Simulation summary

crystal & symmetry & case & theory & result \\
\hline
MgAg6Bi & P-6m2 & neutral Bi-on-Ag antisite (site 2 of 2), 24-atom cell & HSEsol & density of states within about 0.4 eV of the Fermi level 0.264 states/eV per atom \\
monoclinic Pd$_{2}$Ag$_{5}$ & C2/m & neutral Ag vacancy (site 3 of 3), 28-atom supercell & LDA & density of states within about 0.4 eV of the Fermi level 0.298 states/eV per atom \\
Sc6As2Te3Se & P-1 & I substituting for Te (site 1 of 2), 1 in 9 & PBEsol & density of states within about 0.4 eV of the Fermi level 0.502 states/eV per atom \\
W6As11Br & Cm & - & r2SCAN+rVV10 & density of states within about 0.4 eV of the Fermi level 0.450 states/eV per atom \\
hexagonal MoAl$_{5}$ & P6$_{3}$22 & In-for-Mo substitution, 1 out of 8 & r2SCAN+SOC & density of states within about 0.4 eV of the Fermi level 0.275 states/eV per atom \\
HfMo2N3 & P6322 & - & HSE06 & density of states within about 0.4 eV of the Fermi level 0.333 states/eV per atom \\
MnIr8 & I4/mmm & - & HSE06 & density of states within about 0.4 eV of the Fermi level 0.566 states/eV per atom; spin polarisation near the Fermi level 9.13 %; largest spin moment on one atom 3.805 μB \\
hexagonal Ti$_{2}$MoAlC$_{2}$ & P6$_{3}$mc & Ga-for-Al substitution, 1 out of 8 & r2SCAN & density of states within about 0.4 eV of the Fermi level 0.339 states/eV per atom \\
triclinic Hf$_{4}$ZrTiN$_{6}$ & P$\bar{1}$ & C-for-N substitution (next to 6 Hf), 1 out of 12 & HSE06 & density of states within about 0.4 eV of the Fermi level 0.280 states/eV per atom \\
rhombohedral V$_{2}$CoNiSi$_{2}$ & R$\bar{3}$m & neutral vanadium-on-Ni antisite defect, 24-atom supercell & PBEsol & density of states within about 0.4 eV of the Fermi level 0.855 states/eV per atom; net spin moment of the cell 0.000 μB; largest spin moment on one atom 0.000 μB \\
monoclinic Y$_{4}$BiAs$_{2}$Se & P2/m & neutral Se-on-As antisite defect (site 2 of 2), 32-atom supercell & r2SCAN & density of states within about 0.4 eV of the Fermi level 0.290 states/eV per atom \\
tetragonal Ba$_{2}$Ag$_{6}$As$_{5}$ & I4/mmm & neutral Ba vacancy, 26-atom supercell & PBEsol & density of states within about 0.4 eV of the Fermi level 0.293 states/eV per atom \\
tetragonal BaLa$_{2}$Zn$_{3}$ & P4/mmm & neutral Zn vacancy (14-fold site), 24-atom supercell & HISS & density of states within about 0.4 eV of the Fermi level 0.783 states/eV per atom \\
HfAuCu4 & F-43m & Nb substituting for Hf, 1 in 4 & r2SCAN & density of states within about 0.4 eV of the Fermi level 0.423 states/eV per atom \\
1T-tantalum disulfide & - & - & SG4 & density of states within about 0.4 eV of the Fermi level 0.454 states/eV per atom \\
cubic Y$_{6}$In$_{2}$O & Fm$\bar{3}$m & Pb-for-In substitution, 1 out of 8 & rev-vdW-DF2 & density of states within about 0.4 eV of the Fermi level 0.948 states/eV per atom \\